First-principles data

| compound | symmetry | method | result |
|---|---|---|---|
| hexagonal Co3La7 | P63mc, no. 186 | DFT-r2SCAN | nearest neighbours (La–Co) 2.74 Å |
| Cu2O(SeO3) | P21/c | DFT-r2SCAN | mean Bader basin volume (Cu) 11.1 Å³; mean Bader basin volume (Se) 15.2 Å³; mean Bader basin volume (O) 12.7 Å³ |
| monoclinic In4Au2Y3 | C2/m, no. 12 | DFT-r2SCAN | absorption of a small sphere in water (400 to 700 nm) 16 μm²/μm³; absorption of a small sphere in water (700 to 1350 nm) 4.8 μm²/μm³ |
| hexagonal Ga6Cu3Ca2 | P-62m, no. 189 | DFT-r2SCAN | field gradient Vzz (Cu) -1.56 ×10²¹ V/m²; field gradient's asymmetry (Cu) 0.13; quadrupole coupling size (Cu) 8.30 MHz; highest NQR line (Cu) 4.16 MHz |
| orthorhombic K3HCl2 | Immm, no. 71 | r2SCAN+rVV10 | field gradient Vzz (H) -0.032 ×10²¹ V/m²; field gradient's asymmetry (H) 0.70; quadrupole coupling size (H) 0.0022 MHz; highest NQR line (H) 0.002 MHz; field gradient Vzz (Cl) 0.43 ×10²¹ V/m²; field gradient's asymmetry (Cl) 0.47 |
| orthorhombic In9Na3K | Cmce, no. 64 | DFT-r2SCAN | formation energy -0.27 eV per atom |
| monoclinic KB21H18 | C2, no. 5 | DFT-r2SCAN | energy above hull 0.0 meV/atom; cohesive energy 4.52 eV/atom; density 1.25 g/cm³ |
| rhombohedral C18H48Ge5 | R3, no. 146 | DFT-HSE06 | theoretical least direct gap 5.72 eV; theoretical band gap with spin-orbit coupling 5.58 eV |